Simulation summary

| Compound | Space group | Functional | Result |
|---|---|---|---|
| Ir2VSi | P4/mmm, no. 123 | r2SCAN meta-GGA | intensity reflection coefficient at 450 nm 50 %; intensity reflection coefficient at 550 nm 54 %; intensity reflection coefficient at 633 nm 50 %; intensity reflection coefficient at 650 nm 49 % |
| La3BiS2 | P-3m1, no. 164 | r2SCAN+rVV10 | interband contribution to ε2 at 0.5 eV 31; interband contribution to ε2 at 0.75 eV 26; interband contribution to ε2 at 1 eV 15; interband contribution to ε2 at 1.25 eV 11; interband contribution to ε2 at 1.5 eV 8.1; interband contribution to ε2 at 2 eV 4.5 |
| Na3Gd(CO3)3 | Ama2, no. 40 | r2SCAN meta-GGA | B0 69 GPa |
| KSn2(PO4)3 | R-3, no. 148 | r2SCAN meta-GGA | B0 60 GPa |
| MgPd2Si2 | Fmmm, no. 69 | r2SCAN meta-GGA | ρ × λ (worst axis) 17.0 ×10⁻¹⁶ Ω m² |
| Li2PuSbSe4 | P2/m, no. 10 | r2SCAN meta-GGA | average electron effective mass 11.00 m_0 |
| B2 AuCd | Pm-3m | r2SCAN meta-GGA | B0 107 GPa |
| YbPt2B | P6_222, no. 180 | r2SCAN meta-GGA | Yb spin moment magnitude (with SOC) 0.32 μB; total spin mag. moment incl. SO coupling 0.11 μB per formula unit |
| LaGaSi | P6_3/mmc, no. 194 | r2SCAN meta-GGA | ratio of absorption cross-section to particle volume for a small sphere suspended in water at wavelengths of 400 to 700 nm 18 μm²/μm³; ratio of absorption cross-section to particle volume for a small sphere suspended in water at wavelengths of 700 to 1350 nm 5.1 μm²/μm³ |
| Mg6ZnCoO8 | P4/mmm, no. 123 | r2SCAN+U | ΔE to next VB (same spin) 0.18 eV |
| CaPdSb2 | Cmcm, no. 63 | r2SCAN+rVV10 | ratio of absorption cross-section to particle volume for a small sphere suspended in water at wavelengths of 400 to 700 nm 19 μm²/μm³; ratio of absorption cross-section to particle volume for a small sphere suspended in water at wavelengths of 700 to 1350 nm 7.7 μm²/μm³ |
| BaAu8Bi3 | P3m1, no. 156 | r2SCAN meta-GGA | cell volume per atom 23 A^3/atom |